First-principles data

Task: estimate the DFT (r2SCAN) result for an O atom (bonded to 2 In and 1 Ga at 1.89 to 2.11 Å) in reduced-density amorphous InGaZnO4 (ρ = 5.53 g cm⁻³) (pristine, quenched model 2) (remark: such values missed their lab check; a learned potential made the glass).
Answer: nuclear quadrupole coupling constant C_Q of ¹⁷O 4.72 MHz and electric-field-gradient (EFG) asymmetry η 0.47